Q: What does LAK give for a neutral Ga vacancy in zinc-blende GaP (F-43m) (32-atom cell, P-rich) (remark: doubtful: it includes the strain energy of another functional's geometry)?
A: The formation energy is 4.03 eV.

Task: estimate the PBE+D4 result for a two-dimensional crystal of In4TeSSe2 (Cm) (thickness 1 layer) (remark: doubtful).
Answer: E_vac − E_VBM 5.93 eV

Task: estimate the DFT-PBEsol result for a neutral W-on-Mo antisite (site 1 of 2) in W2Mo3N5 (P-6m2) (40-atom cell).
Answer: density of electronic states g(E) within roughly 0.4 eV on either side of the Fermi level 0.538 states/eV per atom

Task: estimate the r2SCAN+rVV10 result for rutile VO2 (1 0 0) (9.1 Å thick) (remark: doubtful: it includes the strain energy of another functional's geometry).
Answer: surface energy γ 0.96 J/m2

Q: What does DFT-PBEsol give for VGaC2 (11-20) (R3m) (4.9 Å thick)?
A: The surface energy γ is 2.08 J/m2.

Task: estimate the PBE+U result for VF2 (0 0 1) (P42/mnm) (8.2 Å thick) (remark: doubtful: it includes the strain energy of another functional's geometry).
Answer: surface energy γ 1.06 J/m2

Q: What does PBE+rVV10L give for Si-III (0 0 1) (slab thickness 10.0 Å, H-passivated)?
A: The EA is 3.88 eV.

Task: estimate the bond-order (force field) result for ZnCdTe2 (Pmc21).
Answer: mixing enthalpy with respect to P63mc CdTe and P63mc ZnTe 2.101 meV atom⁻¹